Computed values

crystal, symmetry, theory, result
MnCo2, I4/mmm, DFT (r2SCAN), abs(CQ) for Co 12.3 MHz; highest NQR transition frequency for Co 2.63 MHz
MgPdCuAu, Pmmm, DFT (r2SCAN), abs(CQ) for Pd 91.8 MHz; highest NQR transition frequency for Pd 26.6 MHz; EFG Vzz (Cu) -2.49 ×10²¹ V/m²; EFG asymmetry (Cu) 0.50; abs(CQ) for Cu 13.3 MHz; highest NQR transition frequency for Cu 6.90 MHz
Cs3NaTc2O8, C2/m, DFT (r2SCAN), abs(CQ) for Tc 34.1 MHz; highest NQR transition frequency for Tc 5.67 MHz
RbBaSbSe4, P21/m, r2SCAN+rVV10, abs(CQ) for Ba 30.9 MHz; highest NQR transition frequency for Ba 16.0 MHz; EFG Vzz (Sb) 3.21 ×10²¹ V/m²; EFG asymmetry (Sb) 0.28; abs(CQ) for Sb 42.1 MHz; highest NQR transition frequency for Sb 12.4 MHz
RbLiSb2Se4, Cmcm, r2SCAN+rVV10, abs(CQ) for Li 0.104 MHz; highest NQR transition frequency for Li 0.055 MHz; EFG Vzz (Sb) 1.54 ×10²¹ V/m²; EFG asymmetry (Sb) 0.78; abs(CQ) for Sb 20.2 MHz; highest NQR transition frequency for Sb 5.55 MHz
Sr2CuIn8, P4/mmm, DFT (r2SCAN), abs(CQ) for Cu 3.61 MHz; highest NQR transition frequency for Cu 1.80 MHz
trigonal ZnCoPuO6, P-31c, r2SCAN+U, abs(CQ) for Co 27.8 MHz; highest NQR transition frequency for Co 5.96 MHz; EFG Vzz (O) -7.88 ×10²¹ V/m²; EFG asymmetry (O) 0.32; abs(CQ) for O 4.88 MHz; highest NQR transition frequency for O 1.44 MHz
monoclinic RbK2MnCl6, P21/c, r2SCAN+U+rVV10, abs(CQ) for K 1.68 MHz; highest NQR transition frequency for K 0.932 MHz; EFG Vzz (Mn) -4.68 ×10²¹ V/m²; EFG asymmetry (Mn) 0.20; abs(CQ) for Mn 37.3 MHz; highest NQR transition frequency for Mn 11.1 MHz
orthorhombic SrPd2Zn5, Immm, DFT (r2SCAN), abs(CQ) for Pd 32.7 MHz; highest NQR transition frequency for Pd 9.63 MHz
LiCoGeO4, Imma, r2SCAN+U, abs(CQ) for Co 11.7 MHz; highest NQR transition frequency for Co 2.51 MHz; EFG Vzz (Ge) -5.71 ×10²¹ V/m²; EFG asymmetry (Ge) 0.50; abs(CQ) for Ge 27.1 MHz; highest NQR transition frequency for Ge 4.42 MHz
hexagonal ordered Ta0.5Nb0.5Te2, P-6m2, r2SCAN+rVV10, abs(CQ) for Nb 62.8 MHz; highest NQR transition frequency for Nb 10.5 MHz
tetragonal CuGaI4, I-4, r2SCAN+rVV10, abs(CQ) for Ga 1.08 MHz; highest NQR transition frequency for Ga 0.542 MHz; EFG Vzz (I) 53.4 ×10²¹ V/m²; EFG asymmetry (I) 0.61; abs(CQ) for I 888 MHz; highest NQR transition frequency for I 250 MHz